DFT results

crystal & symmetry & method & calculated maximum bandgap in the neighbourhood of the Fermi energy [eV] & calculated HOMO-LUMO gap [eV] & expt. \\
\hline
silica & #1 & HSE06 & 7.552 & 7.552 & SiO2 (phase not stated): band gap = 9.0 eV (300 K) \\
Al$_{4}$GaInSb$_{6}$ & #1 & HSE06 & 1.215 & 1.215 & - \\